DFT results

Task: estimate the PBE result for InAlMgO4 in R3m, No. 160.
Answer: calculated density 4.738 g/cm^3, mean nearest-neighbor separation 1.961 Å, a-axis lattice constant 3.316 Å, unit cell dimension c 25.41 Å and average Mg-site bond length (4 nearest neighbors) 1.987 Å

Task: estimate the PBE result for Co2Pd in I4/mmm.
Answer: calculated density 9.953 g/cm^3, mean nearest-neighbor separation 2.494 Å, a-axis lattice constant 2.644 Å, unit cell dimension c 10.70 Å and average Co-site bond length (14 nearest neighbors) 2.723 Å

Task: estimate the PBEsol result for LaInV2O8 in I-4m2.
Answer: calculated density 4.919 g/cm^3, mean nearest-neighbor separation 1.814 Å, a-axis lattice constant 7.150 Å, unit cell dimension c 6.387 Å and average In-site bond length (8 nearest neighbors) 2.353 Å

Task: estimate the PBE result for NbW in P2_1/m, No. 11 (P = 12 GPa).
Answer: calculated density 14.21 g/cm^3, mean nearest-neighbor separation 2.743 Å and d_min(W–any atom) 2.741 Å

Measurements on Be (Im-3m) find a density of 1.806 g/cm³ (bcc, 1523 K) and a = 2.551 Å (β (bcc), phase stable above 1523 K).
Q: What does PBEsol give for Be in Im-3m?
A: The calculated density is 1.927 g/cm^3, the mean nearest-neighbor separation is 2.161 Å, the a-axis lattice constant is 2.495 Å and the d_min(Be–any atom) is 2.161 Å.

When SnSe2 (trigonal, P-3m1) is measured, the density is 6.01 g/cm³.
Q: What does PBE+D3(BJ) give for stannic selenide in P6_3/mmc, No. 194?
A: The calculated density is 6.266 g/cm^3, the mean nearest-neighbor separation is 2.814 Å, the a-axis lattice constant is 3.834 Å, the unit cell dimension c is 11.52 Å and the d_min(Sn–any atom) is 2.814 Å.

Q: What does PBE give for Ba2TiSnO6 in P4/mmm, No. 123?
A: The calculated density is 6.452 g/cm^3, the mean nearest-neighbor separation is 2.186 Å, the a-axis lattice constant is 4.112 Å, the unit cell dimension c is 8.178 Å and the average Ba-site bond length (12 nearest neighbors) is 2.902 Å.

Task: estimate the PBEsol result for RhPd2Ni in Pmm2.
Answer: calculated density 11.62 g/cm^3, mean nearest-neighbor separation 2.594 Å, a-axis lattice constant 2.682 Å, unit-cell parameter b 3.708 Å, unit cell dimension c 5.383 Å and average Rh-site bond length (12 nearest neighbors) 2.653 Å

In experiments on CrPbO4 (crocoite, P21/c), the density is 6.1 g/cm³ (from unit cell).
Task: estimate the PBEsol result for CrPbO4 in Cmmm, No. 65.
Answer: calculated density 7.633 g/cm^3, mean nearest-neighbor separation 1.948 Å, a-axis lattice constant 6.676 Å, unit-cell parameter b 6.721 Å, unit cell dimension c 3.134 Å and average Pb-site bond length (6 nearest neighbors) 2.160 Å

In experiments on unstrained InP (cubic -43m, F-43m), the density is 4787 kg/m³, or 4.787 g/cm³.
Q: What does PBE give for zinc blende indium monophosphide ((001) plane strained biaxially by -0.5%)?
A: The calculated density is 4.594 g/cm^3, the mean nearest-neighbor separation is 2.577 Å, the shortest center-to-vertex distance in the P coordination polyhedron is 2.577 Å, the longest P bond length in the first coordination shell is 2.577 Å and the out-of-plane strain ε⊥ for the (001) orientation is 0.525 %.

Task: estimate the PBE result for ordered Ba0.5Sr0.5TiO3 in Fm-3m, No. 225 (+0.8% [001] uniaxial strain).
Answer: calculated density 5.446 g/cm^3, mean nearest-neighbor separation 2.157 Å, shortest center-to-vertex distance in the O coordination polyhedron 1.988 Å, longest O bond length in the first coordination shell 2.008 Å and average Poisson strain -0.204 %

Task: estimate the PBE result for Sn2Ge3C3 in Pm.
Answer: calculated density 5.944 g/cm^3, mean nearest-neighbor separation 2.110 Å, a-axis lattice constant 4.953 Å, unit-cell parameter b 3.347 Å, unit cell dimension c 8.282 Å and ∠(a, c) of the conventional cell 91.13 °